{"formula": "KTmGeCl6", "sg": "P312", "xc": "r²SCAN+rVV10 shifted to the HSE06 gap", "remark": "4f levels left out", "direct-transition absorption onset at α = 1 × 10⁴ cm⁻¹ [eV]": 5.05, "calculated absorption onset energy minus bandgap [eV]": 0.00, "direct-transition absorption onset at α = 10 × 10⁴ cm⁻¹ [eV]": 5.14, "589 nm absorption coefficient due to k-conserving transitions [per μm]": 0.00, "η_max of an ideal 0.5 μm thick solar cell (direct transitions only) [%]": 0.0}
{"formula": "RbLi4NbO5", "sg": "P-1", "xc": "r²SCAN shifted to the HSE06 gap", "direct-transition absorption onset at α = 1 × 10⁴ cm⁻¹ [eV]": 5.64, "calculated absorption onset energy minus bandgap [eV]": 0.07, "direct-transition absorption onset at α = 10 × 10⁴ cm⁻¹ [eV]": 5.94, "589 nm absorption coefficient due to k-conserving transitions [per μm]": 0.00, "η_max of an ideal 0.5 μm thick solar cell (direct transitions only) [%]": 0.0}
{"formula": "Al4CO4", "sg": "#36", "xc": "r²SCAN shifted to the HSE06 gap", "direct-transition absorption onset at α = 1 × 10⁴ cm⁻¹ [eV]": 5.41, "calculated absorption onset energy minus bandgap [eV]": 0.23, "direct-transition absorption onset at α = 10 × 10⁴ cm⁻¹ [eV]": 6.10, "589 nm absorption coefficient due to k-conserving transitions [per μm]": 0.00, "η_max of an ideal 0.5 μm thick solar cell (direct transitions only) [%]": 0.0}
{"formula": "CsVMoO6", "sg": "P3", "xc": "r²SCAN shifted to the HSE06 gap", "direct-transition absorption onset at α = 1 × 10⁴ cm⁻¹ [eV]": 4.37, "calculated absorption onset energy minus bandgap [eV]": 0.11, "direct-transition absorption onset at α = 10 × 10⁴ cm⁻¹ [eV]": 4.50, "589 nm absorption coefficient due to k-conserving transitions [per μm]": 0.00, "η_max of an ideal 0.5 μm thick solar cell (direct transitions only) [%]": 0.0}
{"formula": "CsFePO4·6H2O", "sg": "Imm2", "xc": "r²SCAN+U shifted to the HSE06 gap", "direct-transition absorption onset at α = 1 × 10⁴ cm⁻¹ [eV]": 6.13, "calculated absorption onset energy minus bandgap [eV]": 2.42, "direct-transition absorption onset at α = 10 × 10⁴ cm⁻¹ [eV]": 7.38, "589 nm absorption coefficient due to k-conserving transitions [per μm]": 0.00, "η_max of an ideal 0.5 μm thick solar cell (direct transitions only) [%]": 0.0}
{"formula": "Pu2CdBa3O9", "sg": "#164", "xc": "r²SCAN shifted to the HSE06 gap", "direct-transition absorption onset at α = 1 × 10⁴ cm⁻¹ [eV]": 3.07, "calculated absorption onset energy minus bandgap [eV]": 0.04, "direct-transition absorption onset at α = 10 × 10⁴ cm⁻¹ [eV]": 3.90, "589 nm absorption coefficient due to k-conserving transitions [per μm]": 0.00, "η_max of an ideal 0.5 μm thick solar cell (direct transitions only) [%]": 2.3}
{"formula": "CoZnMgF6", "sg": "#163", "xc": "r²SCAN+U shifted to the HSE06 gap", "direct-transition absorption onset at α = 1 × 10⁴ cm⁻¹ [eV]": 6.87, "calculated absorption onset energy minus bandgap [eV]": 1.61, "direct-transition absorption onset at α = 10 × 10⁴ cm⁻¹ [eV]": 8.01, "589 nm absorption coefficient due to k-conserving transitions [per μm]": 0.00, "η_max of an ideal 0.5 μm thick solar cell (direct transitions only) [%]": 0.0}
{"formula": "C12H11NO7", "sg": "#2", "xc": "r²SCAN+rVV10 shifted to the HSE06 gap", "direct-transition absorption onset at α = 1 × 10⁴ cm⁻¹ [eV]": 3.64, "calculated absorption onset energy minus bandgap [eV]": 0.04, "direct-transition absorption onset at α = 10 × 10⁴ cm⁻¹ [eV]": 3.86, "589 nm absorption coefficient due to k-conserving transitions [per μm]": 0.00, "η_max of an ideal 0.5 μm thick solar cell (direct transitions only) [%]": 0.7}
{"formula": "SnCoBr6", "sg": "#15", "xc": "r²SCAN+U+rVV10 shifted to the HSE06 gap", "direct-transition absorption onset at α = 1 × 10⁴ cm⁻¹ [eV]": 3.02, "calculated absorption onset energy minus bandgap [eV]": 0.14, "direct-transition absorption onset at α = 10 × 10⁴ cm⁻¹ [eV]": 3.26, "589 nm absorption coefficient due to k-conserving transitions [per μm]": 0.00, "η_max of an ideal 0.5 μm thick solar cell (direct transitions only) [%]": 4.4}
{"formula": "C10H8Br2N2Zn", "sg": "#2", "xc": "r²SCAN+rVV10 shifted to the HSE06 gap", "direct-transition absorption onset at α = 1 × 10⁴ cm⁻¹ [eV]": 3.70, "calculated absorption onset energy minus bandgap [eV]": 0.08, "direct-transition absorption onset at α = 10 × 10⁴ cm⁻¹ [eV]": 3.84, "589 nm absorption coefficient due to k-conserving transitions [per μm]": 0.00, "η_max of an ideal 0.5 μm thick solar cell (direct transitions only) [%]": 0.6}
{"formula": "Na2KSbCl6", "sg": "#146", "xc": "r²SCAN+rVV10 shifted to the HSE06 gap", "direct-transition absorption onset at α = 1 × 10⁴ cm⁻¹ [eV]": 4.51, "calculated absorption onset energy minus bandgap [eV]": 0.01, "direct-transition absorption onset at α = 10 × 10⁴ cm⁻¹ [eV]": 4.63, "589 nm absorption coefficient due to k-conserving transitions [per μm]": 0.00, "η_max of an ideal 0.5 μm thick solar cell (direct transitions only) [%]": 0.0}
{"formula": "C19H10BrCl3O", "sg": "#2", "xc": "r²SCAN+rVV10 shifted to the HSE06 gap", "direct-transition absorption onset at α = 1 × 10⁴ cm⁻¹ [eV]": 3.14, "calculated absorption onset energy minus bandgap [eV]": 0.15, "direct-transition absorption onset at α = 10 × 10⁴ cm⁻¹ [eV]": 3.91, "589 nm absorption coefficient due to k-conserving transitions [per μm]": 0.00, "η_max of an ideal 0.5 μm thick solar cell (direct transitions only) [%]": 2.9}
{"formula": "ZrTl2F6", "sg": "#136", "xc": "r²SCAN shifted to the HSE06 gap", "direct-transition absorption onset at α = 1 × 10⁴ cm⁻¹ [eV]": 6.23, "calculated absorption onset energy minus bandgap [eV]": 0.40, "direct-transition absorption onset at α = 10 × 10⁴ cm⁻¹ [eV]": 6.29, "589 nm absorption coefficient due to k-conserving transitions [per μm]": 0.00, "η_max of an ideal 0.5 μm thick solar cell (direct transitions only) [%]": 0.0}
{"formula": "PaCa2Cs3Se6", "sg": "#12", "xc": "r²SCAN+rVV10 shifted to the HSE06 gap", "direct-transition absorption onset at α = 1 × 10⁴ cm⁻¹ [eV]": 3.10, "calculated absorption onset energy minus bandgap [eV]": 0.07, "direct-transition absorption onset at α = 10 × 10⁴ cm⁻¹ [eV]": 3.36, "589 nm absorption coefficient due to k-conserving transitions [per μm]": 0.00, "η_max of an ideal 0.5 μm thick solar cell (direct transitions only) [%]": 3.2}
{"formula": "NpBa3NaO6", "sg": "#167", "xc": "r²SCAN shifted to the HSE06 gap", "direct-transition absorption onset at α = 1 × 10⁴ cm⁻¹ [eV]": 4.63, "calculated absorption onset energy minus bandgap [eV]": 1.54, "direct-transition absorption onset at α = 10 × 10⁴ cm⁻¹ [eV]": 5.64, "589 nm absorption coefficient due to k-conserving transitions [per μm]": 0.00, "η_max of an ideal 0.5 μm thick solar cell (direct transitions only) [%]": 1.1}
{"formula": "K2Zn(SO4)2", "sg": "P21/c", "xc": "r²SCAN shifted to the HSE06 gap", "direct-transition absorption onset at α = 1 × 10⁴ cm⁻¹ [eV]": 7.38, "calculated absorption onset energy minus bandgap [eV]": 0.70, "direct-transition absorption onset at α = 10 × 10⁴ cm⁻¹ [eV]": 8.52, "589 nm absorption coefficient due to k-conserving transitions [per μm]": 0.00, "η_max of an ideal 0.5 μm thick solar cell (direct transitions only) [%]": 0.0}
{"formula": "ZrK2Cl4F2", "sg": "#12", "xc": "r²SCAN+rVV10 shifted to the HSE06 gap", "direct-transition absorption onset at α = 1 × 10⁴ cm⁻¹ [eV]": 5.26, "calculated absorption onset energy minus bandgap [eV]": 0.30, "direct-transition absorption onset at α = 10 × 10⁴ cm⁻¹ [eV]": 5.34, "589 nm absorption coefficient due to k-conserving transitions [per μm]": 0.00, "η_max of an ideal 0.5 μm thick solar cell (direct transitions only) [%]": 0.0}
{"formula": "C14H12N2S4", "sg": "P21/c", "xc": "r²SCAN+rVV10 shifted to the HSE06 gap", "direct-transition absorption onset at α = 1 × 10⁴ cm⁻¹ [eV]": 4.14, "calculated absorption onset energy minus bandgap [eV]": 0.00, "direct-transition absorption onset at α = 10 × 10⁴ cm⁻¹ [eV]": 4.18, "589 nm absorption coefficient due to k-conserving transitions [per μm]": 0.00, "η_max of an ideal 0.5 μm thick solar cell (direct transitions only) [%]": 0.0}
{"formula": "V4YLa3O16", "sg": "#21", "xc": "r²SCAN shifted to the HSE06 gap", "direct-transition absorption onset at α = 1 × 10⁴ cm⁻¹ [eV]": 4.84, "calculated absorption onset energy minus bandgap [eV]": 0.28, "direct-transition absorption onset at α = 10 × 10⁴ cm⁻¹ [eV]": 5.21, "589 nm absorption coefficient due to k-conserving transitions [per μm]": 0.00, "η_max of an ideal 0.5 μm thick solar cell (direct transitions only) [%]": 0.0}
{"formula": "CoFr3O3", "sg": "#11", "xc": "r²SCAN+U+rVV10 shifted to the HSE06 gap", "direct-transition absorption onset at α = 1 × 10⁴ cm⁻¹ [eV]": 3.32, "calculated absorption onset energy minus bandgap [eV]": 0.15, "direct-transition absorption onset at α = 10 × 10⁴ cm⁻¹ [eV]": 3.84, "589 nm absorption coefficient due to k-conserving transitions [per μm]": 0.00, "η_max of an ideal 0.5 μm thick solar cell (direct transitions only) [%]": 1.9}
{"formula": "C14H18ClNO2", "sg": "#2", "xc": "r²SCAN+rVV10 shifted to the HSE06 gap", "direct-transition absorption onset at α = 1 × 10⁴ cm⁻¹ [eV]": 4.98, "calculated absorption onset energy minus bandgap [eV]": 0.26, "direct-transition absorption onset at α = 10 × 10⁴ cm⁻¹ [eV]": 5.36, "589 nm absorption coefficient due to k-conserving transitions [per μm]": 0.00, "η_max of an ideal 0.5 μm thick solar cell (direct transitions only) [%]": 0.0}
{"formula": "Pr3Si6N11", "sg": "#100", "xc": "r²SCAN shifted to the HSE06 gap", "remark": "4f levels left out", "direct-transition absorption onset at α = 1 × 10⁴ cm⁻¹ [eV]": 4.40, "calculated absorption onset energy minus bandgap [eV]": 0.33, "direct-transition absorption onset at α = 10 × 10⁴ cm⁻¹ [eV]": 4.69, "589 nm absorption coefficient due to k-conserving transitions [per μm]": 0.00, "η_max of an ideal 0.5 μm thick solar cell (direct transitions only) [%]": 0.0}
{"formula": "LiP4N7", "sg": "#31", "xc": "r²SCAN shifted to the HSE06 gap", "direct-transition absorption onset at α = 1 × 10⁴ cm⁻¹ [eV]": 5.84, "calculated absorption onset energy minus bandgap [eV]": 0.11, "direct-transition absorption onset at α = 10 × 10⁴ cm⁻¹ [eV]": 6.29, "589 nm absorption coefficient due to k-conserving transitions [per μm]": 0.00, "η_max of an ideal 0.5 μm thick solar cell (direct transitions only) [%]": 0.0}
{"formula": "Al2EuSi2O8", "sg": "#147", "xc": "r²SCAN shifted to the HSE06 gap", "direct-transition absorption onset at α = 1 × 10⁴ cm⁻¹ [eV]": 4.61, "calculated absorption onset energy minus bandgap [eV]": 1.64, "direct-transition absorption onset at α = 10 × 10⁴ cm⁻¹ [eV]": 5.01, "589 nm absorption coefficient due to k-conserving transitions [per μm]": 0.00, "η_max of an ideal 0.5 μm thick solar cell (direct transitions only) [%]": 0.1}